Simulation summary

We ran HSE06 on r²SCAN geometries on boron monoarsenide (BAs) (F-43m, no. 216) (under uniaxial tension along [111], all other stress components relaxed) (remark: on a coarse k-mesh that may miss the band edges) and found that its band-gap energy at the highest point of the r2SCAN stress–strain curve is 1.01 eV.

We ran r²SCAN+rVV10 on brittle cleavage parallel to the (0001) crystallographic plane of diantimony tritelluride (Sb2Te3) (R-3m, no. 166) (tetradymite structure, cut between atomic planes 2.98 Å apart, with Te outermost on both sides) (remark: on a k-mesh that may miss the band edges) and found that its calculated energy gap Eg with the separation across the cleavage plane rigidly increased by 0.15 Å is 0.33 eV, its calculated energy gap Eg with the separation across the cleavage plane rigidly increased by 0.3 Å is 0.37 eV, its calculated energy gap Eg with the separation across the cleavage plane rigidly increased by 0.45 Å is 0.41 eV, its calculated energy gap Eg with the separation across the cleavage plane rigidly increased by 0.6 Å is 0.44 eV, its calculated energy gap Eg with the separation across the cleavage plane rigidly increased by 0.8 Å is 0.47 eV and its calculated energy gap Eg with the separation across the cleavage plane rigidly increased by 0.96 Å is 0.49 eV.